Within r2SCAN, an O atom (neighbours Ga at 1.88 Å (which has 5 O), Zn at 1.96 Å (3 O), In at 2.07 Å (4 O); 2.64 Å from the defect) at an O vacancy (charge +1; the missing O was bonded to 1 In, 1 Ga and 1 Zn; nearest metals Ga at 1.7 Å, Zn at 2.1 Å, In at 2.2 Å, Zn at 2.8 Å and Zn at 3.0 Å) in am-InGaZnO<sub>4</sub> (remark: not checked against measurements; a learned potential made the glass; this form is never the stable one in HSE06) is found to have a contact hyperfine parameter for O-17 of -17.7 MHz, a smallest-magnitude principal value of the ¹⁷O hyperfine tensor of -7.1 MHz, a principal ¹⁷O hyperfine coupling constant of intermediate magnitude of -7.2 MHz and an oxygen-17 principal hyperfine parameter A of largest magnitude of -38.7 MHz.

An O atom (neighbours Ga at 1.90 Å (which has 3 O), Zn at 1.96 Å (4 O), Zn at 1.97 Å (4 O), Zn at 2.13 Å (3 O); 2.84 Å from the defect) at an O vacancy holding one H (charge 0; as H on metal; the missing O was bonded to 2 Ga and 2 Zn; nearest metals Ga at 1.6 Å, Ga at 1.7 Å, Zn at 2.1 Å, Zn at 2.4 Å and Zn at 2.9 Å) in amorphous gallium zinc oxide with an atomic Ga:Zn ratio of 1:1 was studied in HSE06 on r2SCAN geometries (remark: not checked against measurements; a learned potential made the glass; this form is never the stable one in HSE06), where its contact hyperfine parameter for O-17 equals -111 MHz, its smallest-magnitude principal value of the ¹⁷O hyperfine tensor equals -96.0 MHz, its principal ¹⁷O hyperfine coupling constant of intermediate magnitude equals -97.0 MHz and its oxygen-17 principal hyperfine parameter A of largest magnitude equals -140 MHz.

An O atom (neighbours Ga at 1.87 Å (which has 4 O), Zn at 1.99 Å (4 O), In at 2.09 Å (4 O), Zn at 2.28 Å (5 O); 3.78 Å from the defect) at an O vacancy holding one H (charge 0; as H on metal; the missing O was bonded to 2 In and 2 Zn; nearest metals In at 1.9 Å, Zn at 2.0 Å, Zn at 2.2 Å, In at 2.7 Å and Zn at 3.5 Å) in amorphous In-Ga-Zn oxide (In:Ga:Zn = 1:1:2) was studied in LAK on r2SCAN geometries (remark: not checked against measurements; a learned potential made the glass; this form is never the stable one in HSE06), where its contact hyperfine parameter for O-17 equals -39.9 MHz, its smallest-magnitude principal value of the ¹⁷O hyperfine tensor equals -30.8 MHz, its principal ¹⁷O hyperfine coupling constant of intermediate magnitude equals -31.1 MHz and its oxygen-17 principal hyperfine parameter A of largest magnitude equals -57.7 MHz.

Within HSE06 on r2SCAN geometries, an O atom (neighbours Ga at 1.85 Å (which has 4 O), Zn at 2.02 Å (4 O), In at 2.23 Å (5 O); 2.41 Å from the defect) at an O vacancy (charge +1; the missing O was bonded to 1 In, 2 Ga and 1 Zn; nearest metals Ga at 1.7 Å, Zn at 1.9 Å, In at 2.5 Å, Ga at 2.7 Å and Ga at 3.0 Å) in amorphous 1:3:6 indium-gallium-zinc oxide (remark: not checked against measurements; a learned potential made the glass; it may ionize in a larger cell; this form is never the stable one in HSE06) is found to have a contact hyperfine parameter for O-17 of -62.5 MHz, a smallest-magnitude principal value of the ¹⁷O hyperfine tensor of -58.2 MHz, a principal ¹⁷O hyperfine coupling constant of intermediate magnitude of -58.8 MHz and an oxygen-17 principal hyperfine parameter A of largest magnitude of -70.6 MHz.

An O atom (neighbours Ga at 1.85 Å (which has 4 O), Ga at 1.98 Å (5 O), Ga at 2.02 Å (4 O); 2.79 Å from the defect) at an O vacancy holding one H (charge 0; as H on metal; the missing O was bonded to 3 Ga; nearest metals Ga at 1.8 Å, Ga at 2.0 Å, Ga at 2.1 Å, Ga at 3.2 Å and Ga at 3.4 Å) in am-Ga<sub>2</sub>O<sub>3</sub> was studied in LAK on r2SCAN geometries (remark: not checked against measurements; a learned potential made the glass; this form is never the stable one in HSE06), where its contact hyperfine parameter for O-17 equals -104 MHz, its smallest-magnitude principal value of the ¹⁷O hyperfine tensor equals -77.0 MHz, its principal ¹⁷O hyperfine coupling constant of intermediate magnitude equals -78.0 MHz and its oxygen-17 principal hyperfine parameter A of largest magnitude equals -157 MHz.

An O atom (neighbours Zn at 1.90 Å (which has 4 O), Zn at 1.92 Å (4 O), Zn at 1.95 Å (3 O), Zn at 2.07 Å (4 O); 3.65 Å from the defect) at an O vacancy holding one H (charge 0; as H on metal; the missing O was bonded to 1 Ga and 3 Zn; nearest metals Ga at 1.8 Å, Zn at 2.1 Å, Zn at 2.2 Å, Zn at 3.0 Å and Ga at 3.3 Å) in amorphous gallium zinc oxide with an atomic Ga:Zn ratio of 1:2 was studied in LAK on r2SCAN geometries (remark: not checked against measurements; a learned potential made the glass; this form is never the stable one in HSE06), where its contact hyperfine parameter for O-17 equals -40.9 MHz, its smallest-magnitude principal value of the ¹⁷O hyperfine tensor equals -32.3 MHz, its principal ¹⁷O hyperfine coupling constant of intermediate magnitude equals -32.6 MHz and its oxygen-17 principal hyperfine parameter A of largest magnitude equals -57.7 MHz.

Within r2SCAN, an O atom (neighbours Ga at 1.87 Å (which has 3 O), Zn at 2.06 Å (4 O), In at 2.17 Å (5 O), Zn at 2.24 Å (4 O); 3.23 Å from the defect) at an O vacancy (charge +1; the missing O was bonded to 2 Ga and 1 Zn; nearest metals Ga at 1.6 Å, Zn at 2.2 Å, Ga at 2.7 Å, Zn at 2.9 Å and Ga at 3.4 Å) in amorphous 2:1:2 indium-gallium-zinc oxide (remark: not checked against measurements; a learned potential made the glass; this form is never the stable one in HSE06) is found to have a contact hyperfine parameter for O-17 of -27.5 MHz, a smallest-magnitude principal value of the ¹⁷O hyperfine tensor of -17.6 MHz, a principal ¹⁷O hyperfine coupling constant of intermediate magnitude of -17.7 MHz and an oxygen-17 principal hyperfine parameter A of largest magnitude of -47.2 MHz.

Within LAK on r2SCAN geometries, an O atom (neighbours Ga at 1.83 Å (which has 4 O), Zn at 1.92 Å (3 O), Zn at 1.97 Å (3 O); 3.11 Å from the defect) at an O vacancy (charge +1; the missing O was bonded to 3 In and 1 Zn; nearest metals Zn at 1.9 Å, In at 2.0 Å, In at 2.4 Å, In at 2.7 Å and Zn at 3.5 Å) in amorphous 2:1:1 indium-gallium-zinc oxide (remark: not checked against measurements; a learned potential made the glass; this form is never the stable one in HSE06) is found to have a contact hyperfine parameter for O-17 of -40.4 MHz, a smallest-magnitude principal value of the ¹⁷O hyperfine tensor of -31.4 MHz, a principal ¹⁷O hyperfine coupling constant of intermediate magnitude of -31.5 MHz and an oxygen-17 principal hyperfine parameter A of largest magnitude of -58.2 MHz.

An O atom (neighbours Ga at 1.86 Å (which has 4 O), Ga at 1.89 Å (5 O), In at 2.15 Å (4 O); 5.02 Å from the defect) at an O vacancy holding one H (charge 0; as H on metal; the missing O was bonded to 3 Ga; nearest metals Ga at 1.7 Å, Ga at 1.9 Å, Ga at 2.2 Å, In at 3.1 Å and Ga at 3.4 Å) in amorphous In-Ga oxide (In:Ga = 1:5) was studied in r2SCAN (remark: not checked against measurements; a learned potential made the glass; this form is never the stable one in HSE06), where its contact hyperfine parameter for O-17 equals -94.0 MHz, its smallest-magnitude principal value of the ¹⁷O hyperfine tensor equals -81.0 MHz, its principal ¹⁷O hyperfine coupling constant of intermediate magnitude equals -81.0 MHz and its oxygen-17 principal hyperfine parameter A of largest magnitude equals -119 MHz.

An O atom (neighbours In at 2.08 Å (which has 5 O), In at 2.17 Å (4 O), In at 2.19 Å (5 O); 2.56 Å from the defect) at an O vacancy (charge +1; the missing O was bonded to 2 In and 2 Zn; nearest metals In at 1.7 Å, Zn at 2.2 Å, Zn at 2.5 Å, In at 2.6 Å and Zn at 2.9 Å) in amorphous In-Zn oxide (In:Zn = 1:2) was studied in r2SCAN (remark: not checked against measurements; a learned potential made the glass; it may ionize in a larger cell; this form is never the stable one in HSE06), where its contact hyperfine parameter for O-17 equals -53.3 MHz, its smallest-magnitude principal value of the ¹⁷O hyperfine tensor equals -41.8 MHz, its principal ¹⁷O hyperfine coupling constant of intermediate magnitude equals -41.9 MHz and its oxygen-17 principal hyperfine parameter A of largest magnitude equals -76.4 MHz.